Computed values

Zr₆MnCsI₁₄ (Cmce, No. 64)
functional: r2SCAN+rVV10
formation energy: -1.1 eV per atom

Pb₅AgCl₁₂ (C2/m, No. 12)
functional: r2SCAN+rVV10
formation energy: -1.2 eV per atom

SnAl₂Ti₅ (I4/mcm, No. 140)
functional: DFT (r2SCAN)
formation energy: -0.3 eV per atom

C₁₀H₁₁BrN₄ (P-1, No. 2)
functional: r2SCAN+rVV10
formation energy: 0.0 eV per atom

Zn₂Y₇Te₂ (Imm2, No. 44)
functional: DFT (r2SCAN)
formation energy: -0.7 eV per atom

C₁₂H₁₆N₂OS (P-1, No. 2)
functional: r2SCAN+rVV10
formation energy: -0.2 eV per atom

Ir₅RhW₂ (Amm2, No. 38)
functional: DFT (r2SCAN)
formation energy: -0.4 eV per atom

Gd₂Cl₅ (P2₁/m, No. 11)
functional: r2SCAN+rVV10
formation energy: -2.6 eV per atom

Pu₂CrLi₃S₆ (C2/m, No. 12)
functional: DFT (r2SCAN)
formation energy: -1.7 eV per atom

Al₅Co₂Y (Immm, No. 71)
functional: DFT (r2SCAN)
formation energy: -0.4 eV per atom

CuNiYGe₂ (I-4m2, No. 119)
functional: DFT (r2SCAN)
formation energy: -0.6 eV per atom

ZnGeTeO₆ (P-31c, No. 163)
functional: DFT (r2SCAN)
formation energy: -1.4 eV per atom

Ni₄Ti₃Ge₂Si₂ (Immm, No. 71)
functional: DFT (r2SCAN)
formation energy: -0.7 eV per atom

ThCe₂Na₃S₆ (C2/m, No. 12)
functional: DFT (r2SCAN)
formation energy: -2.0 eV per atom

Sn₄Ga₂In (Cmmm, No. 65)
functional: DFT (r2SCAN)
formation energy: 0.2 eV per atom

VCdSbO₆ (P-31c, No. 163)
functional: DFT (r2SCAN)
formation energy: -1.8 eV per atom